Formula & Symmetry & System & Functional & Result \\
\hline
Bi$_{3}$Y$_{6}$TeSe$_{2}$ (010) surface & C2/m, no. 12 & 12.8 Å film & r2SCAN+SOC & calculated band gap E$_{g}$ 0.00 eV \\
Ir$_{2}$Ti$_{2}$Y & I4/mmm, no. 139 & - & r2SCAN+SOC & formation enthalpy -0.92 eV atom⁻¹ \\
Ni$_{6}$ZrGe$_{6}$ & P$\bar{3}$1m, no. 162 & - & r²SCAN & a 5.076 Å; lattice constant c 7.737 Å \\
Al$_{2}$Ga$_{2}$Co$_{3}$ (0001) surface & R$\bar{3}$m, no. 166 & 12.8 Å film & BEEF-vdW & calculated band gap E$_{g}$ 0.00 eV \\